First-principles data

When FeNiLa3S7 [P6_3, #173] is calculated with r2SCAN meta-GGA, the net magnetic moment μ is 0.0 μB/atom.

When Pt2CoNb [Pmmn, #59] is calculated with r2SCAN meta-GGA, the net magnetic moment μ is 0.0 μB/atom.

When Pd2La5O12 [C2/m, #12] is calculated with r2SCAN meta-GGA, the net magnetic moment μ is 0.1 μB/atom.

We ran r2SCAN meta-GGA on Au2Fe [C2/m, #12] and found that its net magnetic moment μ is 0.0 μB/atom.